DFT results

Crystal; Symmetry; Case; Functional; Remark; Result
monoclinic TiSi₂O₆; C2, No. 5; -2% uniaxial deformation along [010]; LAK; -; calculated smallest direct gap 4.869 eV
hexagonal WMoS₂Te₂; P6̄m2, No. 187; -; LDA; -; lowest optical phonon at the zone centre (negative if imaginary) 29.70 cm⁻¹
LuNi4P2; P42/mnm; -; r2SCAN; -; density of states within about 0.4 eV of the Fermi level 0.659 states/eV per atom
L12 LiAl₃; -; -; WC; -; "density of states within about 0.2 eV of the Fermi level 0.315 states/eV per atom; mean Fermi velocity 11.74 10⁵ m/s"
monoclinic tantalum ruthenium oxide TaRuO₄; P2₁/c, No. 14; -; PBE; doubtful: it includes the strain energy of another functional's geometry; formation energy -1.8 eV per atom
orthorhombic SnGe₃Se₄; Cmmm, No. 65; -; PET-OMAD-S (machine-learned potential); -; bulk modulus 54 GPa
hexagonal SrGa₂ intermetallic; P6/mmm, No. 191; -; PBEsol; -; "density of states within about 0.2 eV of the Fermi level 0.453 states/eV per atom; mean Fermi velocity 5.285 10⁵ m/s; shear modulus (Hill average) 34.31 GPa; Young's modulus (Hill average) 82.74 GPa; elastic constant C11 113.7 GPa; elastic constant C12 27.78 GPa"
monoclinic WMo₃S₄Se₄; Pm, No. 6; biaxially strained by -3% in the (001) plane, cell otherwise fixed; PBE+D3(BJ); doubtful; mean electron effective mass 0.60 electron masses